DFT results

[r2SCAN] Ni₆TaTi in P6̄m2: real part of the dielectric function at 633 nm = 15, imaginary dielectric function ε2(633 nm) = 41
[r2SCAN] CaCu₂Si₂ in I4/mmm: real part of the dielectric function at 633 nm = -1.6, imaginary dielectric function ε2(633 nm) = 7.5
[r2SCAN] Au₃IrNb₁₂ in Pmmm: real part of the dielectric function at 633 nm = -7.3, imaginary dielectric function ε2(633 nm) = 34
[r2SCAN] Ba3Pd4Zn4 in I-43m: real part of the dielectric function at 633 nm = 0.11, imaginary dielectric function ε2(633 nm) = 11
[r2SCAN] GePtSb in P2₁/c: real part of the dielectric function at 633 nm = 21, imaginary dielectric function ε2(633 nm) = 20
[r2SCAN] AlCu₃ in Pmmm: real part of the dielectric function at 633 nm = -14, imaginary dielectric function ε2(633 nm) = 6.0
[r2SCAN] Ge₈La₃Pd₃ in C2/m: real part of the dielectric function at 633 nm = -0.65, imaginary dielectric function ε2(633 nm) = 23
[r2SCAN] Au₈CaZn₂ in C2/m: real part of the dielectric function at 633 nm = -16, imaginary dielectric function ε2(633 nm) = 19